Calculated properties

According to r²SCAN, a dilute Al solute in V5SiC2 (No. 140) (remark: it replaces Si; with a chemical potential of -1.33 eV for the replaced atom) has a heat of solution ΔH_sol from the pure element of 0.29 eV. At the r²SCAN level, a dilute Co solute in Ti4GeSi3 (P21/m) (remark: it replaces Ge; with a chemical potential of 0.0 eV for the replaced atom) shows a heat of solution ΔH_sol from the pure element of 0.97 eV. According to r²SCAN, a dilute Ba solute in MnGa4 (Im-3m) (remark: it replaces Mn; with a chemical potential of -0.7 eV for the replaced atom) has a heat of solution ΔH_sol from the pure element of 1.55 eV. According to r²SCAN, a dilute Sb solute in WC-type MoP (remark: it replaces P; with a chemical potential of -1.42 eV for the replaced atom) has a heat of solution ΔH_sol from the pure element of 1.58 eV. At the r²SCAN level, a dilute V solute in MnPt (No. 123) (remark: it replaces Mn; with a chemical potential of -1.23 eV for the replaced atom) shows a heat of solution ΔH_sol from the pure element of -0.92 eV. At the r²SCAN level, a dilute Al solute in TiPt8 (No. 139) (remark: it replaces Ti; with a chemical potential of -4.39 eV for the replaced atom) shows a heat of solution ΔH_sol from the pure element of -3.10 eV. According to r²SCAN, a dilute Mg solute in Hf2InC MAX phase (No. 194) (remark: it replaces In; with a chemical potential of -0.94 eV for the replaced atom) has a heat of solution ΔH_sol from the pure element of 0.10 eV. At the r²SCAN level, a dilute Hf solute in CaCo2Ge2 (No. 139) (remark: it replaces Ca; with a chemical potential of -1.58 eV for the replaced atom) shows a heat of solution ΔH_sol from the pure element of -0.80 eV. At the r²SCAN level, a dilute Mn solute in Er2Ni2Al (Immm) (remark: it replaces Al; with a chemical potential of -1.07 eV for the replaced atom) shows a heat of solution ΔH_sol from the pure element of 0.03 eV. At the r²SCAN level, a dilute Sn solute in Fe7Al (No. 139) (remark: it replaces Al; with a chemical potential of -0.83 eV for the replaced atom) shows a heat of solution ΔH_sol from the pure element of 0.37 eV. According to r²SCAN, a dilute Pt solute in Ti3VN4 (No. 221) (remark: it replaces N; with a chemical potential of -2.14 eV for the replaced atom) has a heat of solution ΔH_sol from the pure element of 4.62 eV. According to r²SCAN, a dilute Si solute in TaPd (No. 129) (remark: it replaces Ta; with a chemical potential of -0.13 eV for the replaced atom) has a heat of solution ΔH_sol from the pure element of -0.28 eV.